First-principles data

Formula; Space group; Method; Fully spin-polarised energy range at the top of the valence band [eV]; Spin splitting between the conduction band edges [eV]
TiCeO₃Br; No. 12; r2SCAN+U; 2.57; 0.03
RbGdP2S6; P-1; r2SCAN+rVV10; 0.01; 0.27
Fe₂CrTi₃P₆O₂₄; No. 1; r2SCAN+U; 2.55; 0.17
C₁₃H₂₀Br₂N₄Ni; No. 2; r2SCAN+rVV10; 0.34; 2.36
Na₂K₂IO₆; No. 12; r²SCAN; 0.11; 3.23
Ba₃V₄P₆O₂₄; No. 4; r2SCAN+U; 1.75; 1.26
HfPuLiS₄; No. 74; r²SCAN; 1.82; 0.19
FeBaSi₄O₁₀; No. 130; r2SCAN+U; 0.28; 0.27
CaTiSnP₃O₁₂; No. 161; r2SCAN+U; 2.56; 0.01
MnTl₃K₃Br₈; No. 166; r2SCAN+U+rVV10; 0.02; 0.02
EuCaP₂O₇; No. 2; r²SCAN; 4.83; 0.18
Cs4CeF7; C2/m; r2SCAN+U; 3.50; 0.01
(NH₄)₃KCu₂Cl₈·4H₂O; No. 81; r2SCAN+U+rVV10; 0.36; 3.16
C₁₂H₈Cl₂CoN₄; No. 43; r2SCAN+rVV10; 0.22; 0.20
C₄H₁₂Cl₂CuN₂₀; No. 104; r2SCAN+rVV10; 0.41; 2.03
VMnLiF₆; No. 150; r2SCAN+U; 0.42; 1.27
MoZnRbF₆; No. 74; r2SCAN+U; 1.39; 0.15
Co₃VP₄O₁₆; No. 6; r2SCAN+U; 0.44; 0.03
Ti₃Cr₇La₇Ba₃O₃₀; No. 1; r2SCAN+U; 0.02; 0.03
Mn₂BiLaO₆; No. 26; r2SCAN+U; 1.29; 2.24
C₁₂H₁₂CuN₁₀O₂; No. 14; r2SCAN+rVV10; 0.29; 0.86
C₁₄H₁₀CuO₄; No. 14; r2SCAN+rVV10; 0.10; 0.57
Gd₃LaO₄Cl₄; No. 38; r²SCAN; 0.02; 0.12
Mo₃N₂Cl₁₁; No. 29; r2SCAN+U+rVV10; 0.56; 0.55
C₁₆H₄₀CuN₁₄; No. 87; r2SCAN+rVV10; 0.62; 2.66
Na3AmCl6; R3; r2SCAN+rVV10; 1.64; 2.56
CoGdCsO₃; No. 63; r2SCAN+U; 0.54; 1.26
TiAlMg₃₀O₃₂; No. 123; r2SCAN+U; 5.24; 0.11
Li₃MnP₂O₈; No. 15; r2SCAN+U; 0.63; 1.79
PuLiOSe; No. 129; r²SCAN; 2.02; 1.30
C₅H₈CuO₅; No. 14; r2SCAN+rVV10; 0.06; 2.39
C₆H₁₈Cl₄P₂Re; No. 14; r2SCAN+rVV10; 0.76; 1.99